Calculated properties

Task: estimate the r2SCAN meta-GGA result for interstitial H near the interface of pseudomorphic Si0.75Ge0.25 on Si(001) (depth 6.8 Å in Si (interface 1), bonded to 2 Si in charge state +1 and to 1 Si in charge state -1) (remark: one site in one model; shallow levels aren't counted).
Answer: thermodynamically stable charge state for EF at the Si0.75Ge0.25 valence band maximum 1 e and stable charge state at the CBM of Si0.75Ge0.25 -1 e

Task: estimate the HSE06 hybrid DFT result for a Si dangling bond (backed by two Si and one Ge, a centre of the Pb family) near the interface of SiO2 on Si0.75Ge0.25(001) strained to Si (0.9 Å into the Si0.75Ge0.25 from interface 1) (remark: one site in one model; shallow levels aren't counted).
Answer: thermodynamically stable charge state for EF at the Si0.75Ge0.25 valence band maximum 0.00 e and stable charge state at the CBM of Si0.75Ge0.25 -1 e